Calculated properties

* Y2Mg3Si2 [C2/m]: PBEsol volume 21.5 Å³/atom
* Hf2TiMo3C2 [P3m1]: PET-OMat-S (machine-learned potential) formation energy per atom -0.19 eV per atom
* RhPdIn2 [Pm-3m]: HSE06 (remark: doubtful: it includes the strain energy of another functional's geometry) formation energy per atom -0.66 eV per atom
* bulk Janus 2H-MoSSe: LDA formation energy per atom -0.68 eV per atom
* Fe2NiAlC [P4/mmm]: MS-PBEl formation energy per atom -0.14 eV per atom
* K3ScCo2O6 [Pnnm]: PBE+U unit-cell edge length a 6.914 angstrom, cell parameter along the b axis 10.09 angstrom, c lattice constant 5.975 angstrom
* YSc2AlN4 [Cm]: optB88-vdW average electron effective mass 0.28 mₑ
* andalusite (Al2SiO5): evGW@r²SCAN theoretical direct band gap 8.463 eV, median energy of optical transitions 17.02 eV [experiment: band gap = 9.2 eV (andalusite, 300 K, normal-incidence specular reflectance)]
* Cu3TeS3F [R3m]: r2SCAN formation energy per atom -0.50 eV per atom
* IrRhGe4 [P4/mmm], lattice fixed to that of IrRhSn4: PBEsol D(E) averaged from about 0.2 eV below to about 0.2 eV above E_F 0.516 states/eV per atom
* cubic calcium metasilicate perovskite, -0.75% isotropic strain within the (001) plane: r²SCANh theoretical electronic band gap 5.96 eV
* Zr5SnSi2 [I4/mcm]: PBEsol volume 19.8 Å³/atom
* Bi2WO6 (BWO) [Aea2], (100)-plane biaxial strain: +2%, cell clamped out of plane: PBEsol theoretical direct band gap 2.243 eV
* Pb3Hg3S2Se4 [Cm]: r2SCAN harmonic average of the effective mass of holes over crystal directions 0.551 mₑ
* PdCr2Te4 [C2/m]: PET-OMat-S (machine-learned potential) (remark: not the ground state) formation energy per atom -0.25 eV per atom
* AgGa2PSe2 [I-4m2], +1% isotropic strain within the (001) plane: PBEsol volume 23.0 Å³/atom